r2SCAN+rVV10 gives tetragonal CdGeAs2 (110) on a tetragonal AgAlSe2 (110) substrate (remark: not checked against measurements) an Ev(film) - Ev(substrate) of 0.83 eV and an Ec(film) - Ec(substrate) of -0.83 eV.
r2SCAN+rVV10 predicts that Pnma Sr2Ge(010) on Imm2 SrSi6N8(010) has a work of separation of 1.57 J m⁻², a closest atomic contact across the interface of 2.03 Å and an interfacial dipole shift of -1.90 eV.